DFT-r2SCAN predicts that chalcopyrite lithium gallium telluride has a mass density of 4.58 g/cm³, a signed distance to the hull of all other phases (positive above) of -30 meV per atom and a cohesive energy of 2.98 eV per atom.